Calculated properties

Compound	Symmetry	System	Method	Remark	Surface energy σ [J/m^2]
ZrNi2Al5(100) surface	I4/mmm	4.0 Å thick film	r2SCAN+SOC	doubtful: it includes the strain energy of another functional's geometry	1.94
PtAg3(311) surface	Pm-3m	3.6 Å thick film	DFT (PBEsol)	-	1.46
Ga5P2AsSb2(010) surface	Imm2	8.1 Å thick film	WC	doubtful: it includes the strain energy of another functional's geometry	0.64
Ba9In4(101) surface	I4/m	5.4 Å thick film	PET-OMAD-S (machine-learned potential)	-	0.25
La3NTeSe(010) surface	P21/m	6.3 Å thick film	HSE06 hybrid DFT	doubtful: it includes the strain energy of another functional's geometry	0.82
ordered In0.75Ga0.25P(100) surface	I-42m	5.8 Å thick film	PET-OMat-S (machine-learned potential)	-	0.74
CsTl2NbTe4(100) surface	I-42m	12.3 Å thick film	r2SCAN meta-GGA	-	0.16
In2SnO5	Cmcm	(001) surface, 15.7 Å film	r2SCAN meta-GGA	-	1.23